First-principles data

formula; case; method; remark; lowest optical phonon frequency ω(Γ) for the 44-atom cell with no LO-TO correction [cm-1]; highest optic-mode wavenumber at the Brillouin-zone centre (cell of 44 atoms, LO–TO splitting omitted) [cm-1]
Ruddlesden-Popper form of Sr5Ti4O13; (001) film clamped to the lattice of LaNiO3, space group Ccce; GGA-PBEsol; not checked against measurements; 64; 858